DFT results

the IrGa/gallium nitride (000-1) metal-semiconductor junction was studied in r2SCAN, where its energy per unit interface area equals 1.51 J/m².
the BePd/aluminum nitride (0001) metal-semiconductor junction was studied in r2SCAN, where its energy per unit interface area equals 1.11 J/m².